Computed values

compound, symmetry, system, method, remark, result
monoclinic HfO2, P21/c, "Ba on Hf's site next to interstitial H, charge 0, spin 1/2, about C1 symmetry, nucleus: Hf with 7 O at 2.00 to 2.77 Å, 2.77 Å from the atom with the most spin", DFT-HSE06, this charge is never the stable one; the isotropic part lacks core polarization, smallest-magnitude principal value of the ¹⁷⁷Hf hyperfine tensor -14.2 MHz; ¹⁷⁷Hf principal hyperfine coupling constant (middle by magnitude) -14.9 MHz; largest-magnitude principal value of the ¹⁷⁷Hf hyperfine tensor -15.3 MHz
melt-quenched amorphous InGaZnO₄ (quench rate 3 K/ps), -, "O atom (bonded to 1 In, 1 Ga and 1 Zn at 1.81 to 2.03 Å), quenched, defect-free, sample ID 6", LAK on r²SCAN geometries, such values missed their lab check; a learned potential made the glass, NQCC C_Q for ¹⁷O 4.47 MHz
4H-SiC, -, "defect pair of Sc at the Si position and Cl at the C position (ScSi–ClC), 4H polytype, charge +1, spin 1/2, on the quasi-cubic site of C and the quasi-cubic site of Si, about Cs symmetry, nucleus: Si with 4 C at 1.88 to 1.90 Å, 3.31 Å from the atom with the most spin", r²SCAN on HSE06 geometries, -, Voronoi atomic spin population ρ 0.020 electrons
beta-Si₃N₄, No. 176, "Pd at the Si position (PdSi), charge -3, spin 1/2, about C1 symmetry, nucleus: Pd with 4 N at 2.01 to 2.26 Å and 1 Si at 2.41 Å, part of the defect and with the most spin", r²SCAN on HSE06 geometries, "transition-metal guests' couplings missed their lab check; the orbital term is left out, and may be large", isotropic ¹⁰⁵Pd hyperfine coupling a -19.6 MHz; anisotropic hyperfine parameter b for ¹⁰⁵Pd (A∥ = a + 2b) 27.9 MHz
reaction SiH₂I₂* → SiHI₂* + H* on Si-terminated MnP-type RhSi(011) (axes b < a < c) precovered with 12.6 Si per nm², -, supercell area of 1.58 nm², rev-vdW-DF2, this method missed its lab check on clean surfaces' barriers; the search may have missed a lower arrangement of the layer, "reaction barrier measured from the adsorbed reactant 0.29 eV; Ea,rev (from separately adsorbed products) 1.10 eV; saddle-point energy with respect to the gaseous reactant -0.35 eV"
"α-Al₂O₃ (0001) (hydroxylated, bridging OH: 15.3 nm⁻²)", -, "adsorbed product of the step O-AlMe2* → O-Al(CH2)* + CH4 (earlier: AlMe3 monomer binds at O-H and loses Me as CH4), adsorbed at an areal density of 0.73/nm²", r²SCAN on r²SCAN+rVV10 geometries, the product may have lower forms, change in vacuum level on adsorption (after minus before) 1.47 eV
tantalum silicide (TaSi₂), No. 180, "defect pair of a missing Ta atom and a B interstitial defect (v_Ta–Bᵢ), in a hole beside the vacant site", PBEsol + defect scattering theory, not checked against measurements, "average residual resistivity per at.% over crystal directions, dilute limit 74.6 μΩ cm per at.%"
interstitial hydrogen near the interfaces of SiO₂ with the two polar faces of Al₀.₂₅Ga₀.₇₅N, -, "2.4 Å into the amorphous SiO2 from interface 1, the metal face, (0001), of Al0.25Ga0.75N against SiO2, bonded to 1 O at charge +1, bonded to 1 Al + 1 Si at charge -1", DFT-r2SCAN, one site in one model; its depth differs with its charge; the same calculation in HSE06 missed its lab check, defect transition level (+1/-1) above EV of Al₀.₂₅Ga₀.₇₅N 2.19 eV
Ge(111) surface whose outermost atoms are each bonded to one terminal H, -, "ordered monolayer of the alkene C10H20 (Ge-H* + R-CH=CH2 → Ge-CH2CH2R*, R = octyl), 3.61 molecules/nm², 1 per cell", rev-vdW-DF2, not checked against measurements, "average reaction energy per adsorbate (uncoated surface and gas as reference, negative = favourable) -1.92 eV; SAM formation energy per area vs the unfunctionalized surface and gas-phase precursor (favorable when negative) -6.9 eV/nm²"
H-terminated Si(100)-(2×1) with one H per dimer atom, -, "reaction Si-H* + MgCp2 → Si-C5H5* + MgH(C5H5) (ligand's swap with surface hydrogen), cell area 1.18 nm²", r²SCAN+rVV10, not checked against measurements, "E_ads before reaction (negative = bound) -0.50 eV; overall reaction energy ΔE (isolated reactants → isolated products) 1.24 eV; energy change on going from infinitely separated reactants to surface-bound products, before any desorb 0.91 eV; desorption energy of the gas-phase product 0.33 eV"
C, Fd-3m, "Mg on C's site next to interstitial C, charge -1, C1 but nearly Cs symmetry, local vibrational mode: the highest of 2 found about its light atoms, mostly of atoms other than the defect's C", PBEsol at r²SCAN's lattice, -, harmonic wavenumber ν̃ 1853 cm⁻¹
non-crystalline In–Ga–Zn oxide with [In]:[Ga]:[Zn] = 3:2:1, -, "O atom (of a hydroxyl; neighbours Ga at 1.97 Å (which has 5 O), In at 2.22 Å (6 O), In at 2.47 Å (6 O); H at 0.975 Å; 0.97 Å from the defect) at interstitial H (charge +1; as a hydroxyl; nearest metals Ga at 2.4 Å, In at 2.6 Å, Ga at 2.7 Å, Ga at 2.7 Å and In at 3.2 Å)", DFT-r2SCAN, "not checked against measurements; a learned potential made the glass; without the cell's charged background, about 0.2 eV higher per unit of positive charge; with the core hole its sign may differ", initial-state contribution to the O 1s binding energy shift from the average over O atoms in the defect-free film 0.73 eV; initial-state chemical shift of the O 1s XPS binding energy from the same atom's defect-free value 1.65 eV
B1 N1, No. 216, Ir at the B position (IrB), r²SCAN with HSE06 band edges, such peaks were too low in GaN, peak emission energy Eem for hole capture at charge 0 (if radiative) 2.52 eV
gas-phase dissociation Te(OH)(OtBu)⁻ → Te(OH)⁻ + OtBu, -, -, ωB97M-V//ωB97X-D3(BJ), not checked against measurements, D(0 K) 1.70 eV
monoclinic HfO2(001) between TiN(111) electrodes, -, Ti atom (bonded to 3 N at 2.01 to 2.10 Å and 2 O at 2.02 to 2.19 Å; 2.0 Å from the defect's centre; in the electrode's outer plane) at an O vacancy (0.9 Å outside the electrode's outer plane) in a stack, PBEsol ΔSCF on r²SCAN geometries, atoms' shifts narrowly missed their lab check; one small model of the interface, "Ti 2p3/2 core-electron binding energy (CEBE) from the Fermi level, with one-line calibration to experiment 455.13 eV; Ti 2p XPS chemical shift from the mean line of the electrode interior in the defect-free stack -0.51 eV; initial-state (IS) core-level shift ΔEIS of Ti 2p, with the mean binding energy inside the electrode of the defect-free system taken as zero -0.49 eV; final-state shift ΔE_final(Ti 2p) from the defect-free electrode-interior average -0.02 eV"
"hydroxylated monoclinic ZrO2(001), with 7.5 bridging OH per nm²", -, "band of the bend of OH bonded to two Zr (the 2nd highest in wavenumber of 4 such; 3 modes per cell) at the reacting site after the step O-H* + HfCl4 → O-HfCl3* + HCl, 1.1 nm² cell", r²SCAN+rVV10, not checked against measurements; the product may have lower forms, IIR per cell (E ⊥ surface) 0.9 km/mol
GaAs(110) (clean surface), -, "surface As atom (bonded to H and 3 Ga; 0.3 Å below the adsorbate-free surface's top heavy atom) beside the adsorbed product of the step NH3 → NH2* + H* (NH3 dissociates at a bond to H), adsorbed at an areal density of 0.74/nm²", r²SCAN ΔSCF on r²SCAN+rVV10 geometries, "its lab check passed, but had no case like this; the product may have lower forms", "ΔEB(As 3d5/2) relative to the substrate line 0.61 eV; ΔBE_initial(As 3d5/2) vs. substrate peak 0.20 eV; As 3d5/2 XPS shift due to final-state effects, measured from the substrate's own peak 0.41 eV"
gaseous PCl2Br, -, name: bromodichlorophosphine, binary-encounter-Bethe (BEB) theory on G0W0 levels//ωB97X-D3(BJ), not checked against measurements, total cross section for ionization by electron impact at 12 eV 0.451 Å²; total cross section for ionization by electron impact at 15 eV 2.38 Å²; total cross section for ionization by electron impact at 20 eV 6.01 Å²; total cross section for ionization by electron impact at 30 eV 10.6 Å²; total cross section for ionization by electron impact at 50 eV 14.0 Å²; total cross section for ionization by electron impact at 70 eV 14.3 Å²
"intermediate of ClO⁻-mediated oxidation of the Ge–Si bond of GeH(SiH₃)(OH)–SiH₃, a cluster model of SiGe, in water", -, "3 further explicit waters, etchant at 1 mol/L, multistep oxidation; at this point: with the bond whole", B3LYP-D4/C-PCM, -, length of the Ge–Si bond to the leaving group 2.419 Å
amorphous gallium-zinc oxide (1:1 Ga:Zn), -, "O atom (bonded to 2 Ga and 1 Zn; to 2 Ga and 2 Zn without the defect; 2.72 Å from the defect) at an O vacancy (charge 0; the missing O was bonded to 4 Zn; nearest metals Zn at 1.8 Å, Zn at 1.8 Å, Zn at 1.9 Å, Zn at 3.0 Å and Ga at 3.3 Å)", DFT-r2SCAN, not checked against measurements; a learned potential made the glass; with the core hole its sign may differ, initial-state contribution to the O 1s binding energy shift from the average over O atoms in the defect-free film 0.03 eV; initial-state chemical shift of the O 1s XPS binding energy from the same atom's defect-free value 0.03 eV
beta-Ga2O3, C2/m, "In on Ga's site next to S on O's site, charge +1, spin 1/2, on the O site with 3 Ga at a mean 1.91 Å and the Ga site with 6 O at a mean 2.00 Å, about C1 symmetry", r²SCAN on HSE06 geometries, this charge is never the stable one, summed spin population Σρ(Ga) 0.00 electrons; summed spin population Σρ(In) 0.04 electrons; summed spin population Σρ(O) 0.51 electrons; summed spin population Σρ(S) 0.46 electrons
non-crystalline In–Ga–Zn oxide with [In]:[Ga]:[Zn] = 1:3:2, -, "In atom (bonded to 6 O at 2.05 to 2.48 Å), quenched, defect-free, sample ID 8", LAK on r²SCAN geometries, "such values missed their lab check, which had only other elements; a learned potential made the glass", ¹¹⁵In quadrupolar coupling constant C_Q 257 MHz
the reaction Ni(iPr-amd)2* → Ni(iPr-amd)* + iPr-amd* on Al/Ni-terminated NiAl(110) precovered with 8.5 H per nm², -, "1.64 nm² cell, iPr-amd: N,N'-diisopropylacetamidinate", RPBE//rev-vdW-DF2, "the barrier may be far too high, as the path may not begin at the reactant's lowest pose; the surface itself rearranges; the clean surface was searched harder than the layer; DFT didn't follow the whole path; it binds differently on the clean surface", "transition-state destabilization relative to the clean surface, both energies referenced to the gas (positive = less stable) 0.75 eV"
reaction Cu(CH3)* → Cu* + CH3* on Al/Cu-terminated η2-CuAl(001) (axes b < c < a), -, -, r²SCAN+rVV10//rev-vdW-DF2, the same calculation in rev-vdW-DF2 missed its lab check, reaction barrier measured from the adsorbed reactant 0.79 eV